Formula, Symmetry, Method, "Anisotropy field B_a (SCF, GGA-PBE) [T]", "Hardness parameter κ (PBE, self-consistent)", Ideal maximum energy product (BH)_max calculated self-consistently with PBE [kJ/m³], Magnetization μ_0M (PBE) [T]
Ti2Co4SnSi, R-3m, DFT (PBE), 1.1, 1.12, 41, 0.45
Mn3Rh4Bi, R-3m, DFT (PBE), 3.1, 1.08, 359, 1.34